{"compound": "GeC", "space_group": "Imm2", "system": "neutral vacancy on the carbon sublattice (V(C)) (site 1 of 3), supercell of 30 atoms, under germanium-rich conditions", "method": "SevenNet-l3i5 (machine-learned potential)", "formation energy [eV]": 0.32}
{"compound": "MgZn3O4", "space_group": "P3m1", "system": "neutral Zn vacancy (site 2 of 3), 32-atom cell, from the pure elements", "method": "DFT (PBE)", "formation energy [eV]": 5.29}